DFT results

[transition-state theory on HSE06-D3(BJ)//r2SCAN+rVV10 with a CCSD(T) cluster correction] Si(100)-(2×1) surface with every surface dimer terminated by one H per atom, etch step H2O2(g) → H2O (near the surface, with no covalent bond to it) + O (on its neighbour Si and a further Si), with the surface's Si-Si parted (the first reaction of H2O2 near the Si-Si back bond of (*Si)2(*SiH)SiH), surface unit cell of 1.18 nm² (remark: r2SCAN+rVV10 missed its lab check on barriers; another bond may react more easily): log10 of the rate of crossing the barrier in s⁻¹ (from the gas at 1 Torr, per free site, 25 °C) = -12.5, log10 of the rate of crossing the barrier in s⁻¹ (from the gas at 1 Torr, per free site, 250 °C) = -6.3, log10 of the rate of crossing the barrier in s⁻¹ (from the gas at 1 Torr, per free site, 600 °C) = -2.7, log10 of the rate constant of crossing the barrier in s⁻¹ (from the adsorbed state, 25 °C) = -6.1, log10 of the rate constant of crossing the barrier in s⁻¹ (from the adsorbed state, 250 °C) = 1.6
[transition-state theory on ωB97M-V//r2SCAN+rVV10] α-cristobalite SiO2(101) with 4.9 F per nm², ligand transfer F* + Ga(CH3)3 → CH3* + GaF(CH3)2, which hands CH3 to a top Si atom (originally bonded to 3 O and 1 F), 1.63 nm² cell (remark: r2SCAN+rVV10 missed its lab check on barriers): log10 of the rate of crossing the barrier in s⁻¹ (from the gas at 1 Torr, per free site, 150 °C) = -9.1, log10 of the rate of crossing the barrier in s⁻¹ (from the gas at 1 Torr, per free site, 250 °C) = -7.4, log10 of the rate of crossing the barrier in s⁻¹ (from the gas at 1 Torr, per free site, 350 °C) = -6.3, log10 of the rate constant of crossing the barrier in s⁻¹ (from the adsorbed state, 150 °C) = -1.6, log10 of the rate constant of crossing the barrier in s⁻¹ (from the adsorbed state, 250 °C) = 0.8, log10 of the rate constant of crossing the barrier in s⁻¹ (from the adsorbed state, 350 °C) = 2.5
[transition-state theory on RPBE//r2SCAN+rVV10] otherwise H-terminated Ge(001)-(2×1), reaction SiHCl3(g) → SiHCl2* + Cl* (dissociative adsorption; SiHCl2 goes to the Ge atom and Cl to the Si atom) at the two atoms of one dimer (bare Ge and bare Si), surface cell area 2.56 nm² (remark: r2SCAN+rVV10 missed its lab check on barriers): log10 of the rate of crossing the barrier in s⁻¹ (from the gas at 1 Torr, per free site, 300 °C) = -4.6, log10 of the rate of crossing the barrier in s⁻¹ (from the gas at 1 Torr, per free site, 400 °C) = -3.7, log10 of the rate of crossing the barrier in s⁻¹ (from the gas at 1 Torr, per free site, 500 °C) = -3.1